Calculated properties

cubic PdSe2, -0.8% biaxial strain in the (111) plane | PET-MAD-S 1.6 (machine-learned potential) | strain energy Es 0.834 meV per atom | mean in-plane stress (negative in compression) -0.822 GPa
Hf2ZrTiO8 (space group P-42m), -0.75% uniaxial strain along [100] | PET-OMAD-S (machine-learned potential) | strain energy Es 0.526 meV per atom | tension-positive uniaxial stress -2.227 GPa